Simulation summary

Q: What does r²SCAN give for GdAlF6 (Fm-3m)?
A: The ρ_calc is 3.81 g cm⁻³, the signed distance to the hull of all other phases (positive above) is 63 meV/atom and the atomisation energy per atom is 5.67 eV per atom.

Task: estimate the r²SCAN result for Y₂SeS₂ (No. 62).
Answer: ρ_calc 4.69 g cm⁻³, signed distance to the hull of all other phases (positive above) 35 meV/atom and atomisation energy per atom 5.64 eV per atom

Task: estimate the r²SCAN result for WNa₄O₅ (No. 2).
Answer: ρ_calc 4.98 g cm⁻³ and atomisation energy per atom 4.82 eV per atom

Q: What does r²SCAN give for spinel Sc₂ZnO₄?
A: The ρ_calc is 4.38 g cm⁻³, the signed distance to the hull of all other phases (positive above) is 41 meV/atom and the atomisation energy per atom is 6.17 eV per atom.